Computed values

compound  space group  system  measured  theory  calculated band gap [eV]
Br1 Cs1 I2  R-3m  -  -  evGW0@r2SCAN  3.89
Mg1 Pb3 Sn1 Te5  R3m  -  -  HSE  0.86
F6 Pd1 Sr1  Fm-3m  (001)-plane biaxial strain: +3%, cell clamped out of plane  -  HSEsol  4.54
C2 Hf1 Ta1 V1  C2  -  -  HISS+SOC  0.00
H4 Pt1 Rb2  I4/mmm  fixed K2PtH4 cell  -  HSE  3.75
Cl1 Se1 Y1  F-43m  fixed LaSeCl cell  -  HSE  3.48
B6 Nb2 Y1  P6/mmm  -  -  PBEsol+SOC  0.00
1T-SnSe2  -  +4.5% shear deformation between [11-20] and [1-100]  SnSe2 (P-3m1): band gap = 1.0 eV (n-type)  DD-r2SCANH  1.33
Ag1 Cu1 Rb2 Te2  P-6m2  fixed K2AgCuTe2 cell  -  HSE  1.52
B2 VRu  -  uniaxial [111] strain of +1.5%  unstrained VRu (CsCl type, Pm-3m): band gap = 0 eV (a metal, no gap)  GW (G0W0 from PBEsol)  0.00
BaCa2S3  Immm  -  -  evGW0@PBEsol  3.54
Al4 As1 P3  R3m  (0001) biaxial strain, ε = -1%  -  HSE  1.92
Al2 Be1 Te4  I-4  -  -  HSE  2.47
Ag3 Pt1  Pm-3m  uniaxial [111] strain of +2%  -  HSE  0.00
Sb2SSeTe  P21/m  +3% biaxial strain in the (010) plane, other dimensions held  -  HSE06+D3(BJ)  0.44
MoRuGe  P-6m2  -  -  HSE  0.00